DFT results

the reaction CCHCHCHCHC* + O* → CCHCHCCHC* + OH* on Ru(10-11)
functional: harmonic transition-state theory on r2SCAN+rVV10//rev-vdW-DF2
remark: the same calculation in rev-vdW-DF2 missed its lab check on barriers
log10 of the forward rate constant in s⁻¹ (200 °C, per site at unit coverages): -1.3
log10 of the forward rate constant in s⁻¹ (300 °C, per site at unit coverages): 1.3
log10 of the forward rate constant in s⁻¹ (400 °C, per site at unit coverages): 3.1
log10 of the backward rate constant in s⁻¹ (300 °C, per site at unit coverages): 1.7

AlO* → Al* + O* on Mo(321)
functional: harmonic transition-state theory on optB88-vdW//rev-vdW-DF2
remark: the same calculation in rev-vdW-DF2 missed its lab check on barriers
log10 of the forward rate constant in s⁻¹ (200 °C): 4.5
log10 of the forward rate constant in s⁻¹ (300 °C): 5.9
log10 of the forward rate constant in s⁻¹ (400 °C): 7.0
log10 of the backward rate constant in s⁻¹ (300 °C, per site at unit coverages): 7.5

SiCl2N(CH3)2* → N(CH3)2* + SiCl2* on Ru/Si-terminated RuSi(110) with the CsCl structure
functional: harmonic transition-state theory on r2SCAN+rVV10//rev-vdW-DF2
remark: the same calculation in rev-vdW-DF2 missed its lab check on barriers
log10 of the forward rate constant in s⁻¹ (200 °C): 1.9
log10 of the forward rate constant in s⁻¹ (300 °C): 4.1
log10 of the forward rate constant in s⁻¹ (400 °C): 5.5
log10 of the backward rate constant in s⁻¹ (300 °C, per site at unit coverages): 9.9

surface reaction CH3CHNCH3_ads → CH3CNCH3_ads + H_ads on RhAl(110), Al/Rh termination
functional: harmonic transition-state theory on RPBE//rev-vdW-DF2
log10 of the forward rate constant in s⁻¹ (200 °C): 12.1
log10 of the forward rate constant in s⁻¹ (300 °C): 12.3
log10 of the forward rate constant in s⁻¹ (400 °C): 12.5
log10 of the backward rate constant in s⁻¹ (300 °C, per site at unit coverages): 6.1
log10 of the reaction probability per collision from the gas (300 °C): -7.0

the reaction SiClOC(CH3)(CHC(CH3)(O))* → acac* + SiCl* on Ni/Si-terminated NiSi(010) (axes b < a < c), acac: acetylacetonate
functional: harmonic transition-state theory on RPBE//rev-vdW-DF2
log10 of the forward rate constant in s⁻¹ (200 °C): 10.9
log10 of the forward rate constant in s⁻¹ (300 °C): 11.4
log10 of the forward rate constant in s⁻¹ (400 °C): 11.7
log10 of the backward rate constant in s⁻¹ (300 °C, per site at unit coverages): 6.8

splitting of adsorbed CH2 into adsorbed CH and one hydrogen adatom on the silicon-terminated (10-11) plane of hexagonal MoSi2
functional: harmonic transition-state theory on RPBE//rev-vdW-DF2
log10 of the forward rate constant in s⁻¹ (200 °C): 4.1
log10 of the forward rate constant in s⁻¹ (300 °C): 5.7
log10 of the forward rate constant in s⁻¹ (400 °C): 6.8
log10 of the backward rate constant in s⁻¹ (300 °C, per site at unit coverages): 7.9

surface reaction SiH3CH3_ads → SiH2CH3_ads + H_ads on CoSi(100), Co/Si termination
functional: harmonic transition-state theory on r2SCAN+rVV10//rev-vdW-DF2
remark: the same calculation in rev-vdW-DF2 missed its lab check on barriers; it probably has a faster way to split; the slab's lower magnetic state isn't used
log10 of the forward rate constant in s⁻¹ (200 °C): 11.3
log10 of the forward rate constant in s⁻¹ (300 °C): 11.7
log10 of the forward rate constant in s⁻¹ (400 °C): 11.9
log10 of the backward rate constant in s⁻¹ (300 °C, per site at unit coverages): 8.7
log10 of the reaction probability per collision from the gas (300 °C): 0.0

ring opening of adsorbed cyclo[C(CH3)(O)CHCHCHCH] to CH3C(O)CHCHCHCH* on Ir(211)
functional: harmonic transition-state theory on r2SCAN+rVV10//rev-vdW-DF2
remark: the same calculation in rev-vdW-DF2 missed its lab check on barriers
log10 of the forward rate constant in s⁻¹ (200 °C): 1.8
log10 of the forward rate constant in s⁻¹ (300 °C): 3.8
log10 of the forward rate constant in s⁻¹ (400 °C): 5.3
log10 of the backward rate constant in s⁻¹ (300 °C): 1.4